Simulation summary

* NbV₂S₂Se₄ (space group #156), treated as non-magnetic: DFT-LDA computed band gap 0.0 eV
* half-Heusler ErNiBi: LDA+U largest spin moment on one atom 2.971 μB
* MgGe₃S₂Se₂ (space group #166): SevenNet-l3i5 (machine-learned potential) (remark: without LO-TO splitting) highest zone-center phonon frequency 252 cm⁻¹
* HfTa₄W₅ (space group #123): DFT (PBEsol) volume 17 Å³ per atom
* CaTiIrAl (space group P-42m): PET-OMAD-S (machine-learned potential) transverse speed of sound in a polycrystal 2.316 km/s, elastic Debye temperature 303.5 K
* Ga₂Al₄P₅As (space group #156), -3% equibiaxial strain in (0001): HSE06 hybrid DFT lattice constant a 3.773 Å, lattice constant c 19.34 Å, density 3.324 g/cm³, mean distance to the nearest neighbour 2.337 Å, shortest distance from Al to its first shell of neighbours 2.330 Å, longest distance from Al to its first shell of neighbours 2.371 Å
* Al₅Sb₃Se₃ (space group #25), uniaxial strain ∥ [010]: +2.4%: r2SCAN meta-GGA volume 29 Å³ per atom
* Hf₂Ir₂Co₂GaAl (space group #115): DFT (PBEsol) lattice constant a 4.339 Å, lattice constant c 6.148 Å, density 13.71 g/cm³, mean distance to the nearest neighbour 2.654 Å, shortest distance from Ir to its first shell of neighbours 2.648 Å, longest distance from Ir to its first shell of neighbours 2.669 Å
* Pu₄SeS₃ (space group #221), +1.6% equibiaxial strain in (001): r2SCAN meta-GGA volume 24 Å³ per atom
* Ru₄Co₂MnNi (space group #38): PET-OMat-S (machine-learned potential) lowest optical phonon at the zone centre (negative if imaginary) 102.7 cm⁻¹
* HfZr7C4P (space group R3m): LAK (remark: doubtful: it includes the strain energy of another functional's geometry) formation energy -0.9 eV per atom
* AlB₄N₅ (space group #82): r2SCAN meta-GGA mean electron effective mass 0.40 electron masses
* C6H6In2F2O4 (space group P-1), at 0.5 GPa: DD-RSH-CAM computed band gap 5.8 eV
* Cl (space group C2/m): r2SCAN-L mean electron effective mass 0.87 electron masses
* CaCoFeGe2 (space group I-4m2): PET-OMat-S (machine-learned potential) (remark: without LO-TO splitting) highest zone-center phonon frequency 303 cm⁻¹
* U₂Ir₂Sn (space group #127): PBEsol+SOC (remark: doubtful) net magnetic moment 0.2 μB per atom